{"compound": "the gas-phase reaction cyclo[C(CCH2)CHCHCHCH] → cyclo[C(CCH)CHCHCHCH] + H", "method": "r2SCAN-D4//PBE0-D3(BJ)", "reaction enthalpy at 298 K [kJ/mol]": 335.8}
{"compound": "gas-phase reaction Hf(OEt)4 + HF → HfF(OEt)3 + EtOH", "method": "PBE0-D3(BJ)", "remark": "not checked against measurements", "reaction enthalpy at 298 K [kJ/mol]": -46.6, "reaction entropy at 298 K and 1 bar [J/(mol K)]": 17}